| compound | space group | case | functional | remark | result | observed |
|---|---|---|---|---|---|---|
| SnSiO4 | Pnc2 | - | hybrid DFT (HSE06) | doubtful | hole mass (harmonic mean over directions) 1.812 m_e | - |
| half-Heusler BiNiSc | - | - | DFT (PBEsol) | - | calculated band gap 0.17 eV | - |
| Al2Ga3N3Sb2 | R3m | - | PET-OMAD-S (machine-learned potential) | - | volume 16.3 Å³ per atom | - |
| La2NCl | R-3m | at the lattice parameters of La2CCl | DFT (r2SCAN) | - | mean distance to the nearest neighbour 2.759 Å; mean distance from the N site to its 6 nearest neighbours 2.607 Å | - |
| TiTaNb2W4 | C2/m | - | DFT (r2SCAN) | - | energy of formation -0.02 eV per atom | - |
| 3R graphite (carbon) | - | - | r2SCAN+rVV10 | - | lattice constant a 2.457 Å; lattice constant c 9.999 Å; density 2.288 g/cm³; mean distance to the nearest neighbour 1.419 Å; shortest distance from C to its first shell of neighbours 1.419 Å; longest distance from C to its first shell of neighbours 1.419 Å | a = 2.461, c = 10.062 Å (rhombohedral graphite); C (phase not stated): density = 3.52 g/cm³ (single crystal, 298 K, listed as crystal) |
| wurtzite zinc sulfide | P63mc | uniaxial strain ε = -1.6% along [11-20] | DFT (r2SCAN) | - | energy relative to the unstrained cell 1.545 meV/atom; uniaxial stress, positive in tension -1.550 GPa | - |
| CuAgHf | P4/nmm | - | TM | - | energy of formation -0.03 eV per atom | - |
| AlLuY2O6 | R-3 | - | DD-r2SCANH | - | calculated band gap 7.01 eV | - |
| ordered Zr0.25Ti0.75B | Pmm2 | - | DFT (PBEsol) | - | resistivity at 300 K 27.4 μΩ cm | - |
| ordered Hf0.25Ti0.75N | Pmmm | - | DFT (r2SCAN) | - | energy of formation -1.97 eV per atom | - |
| ZnPd3 | P-6m2 | at the lattice parameters of Cu3Zn | DFT (r2SCAN) | - | resistivity from phonons at 300 K (in the basal plane) 2.663 μΩ cm; resistivity from phonons at 300 K (along c) 3.624 μΩ cm; electron-phonon coupling constant λ 0.131; electrons' mean free path at 300 K 29.27 nm | - |
| LiGaS2 | P-4m2 | - | PBE0 | - | calculated smallest direct gap 4.135 eV | LiGaS2 (Pna21): band gap = 4.15 eV |
| GaRhPdTi | I-4m2 | - | PET-OMAD-S (machine-learned potential) | - | energy of formation -0.78 eV per atom | - |
| Na2RbH3 | Immm | +1.5% strain along the [001] axis, no transverse cell relaxation | mBEEF | - | energy relative to the unstrained cell 0.209 meV/atom; uniaxial stress, positive in tension 0.182 GPa | - |
| Y2Ag2Te3Se | Cm | - | DFT (r2SCAN) | - | mean distance from Se to its 5 nearest neighbours 2.871 Å; mean distance from Te to its 5 nearest neighbours 2.992 Å | - |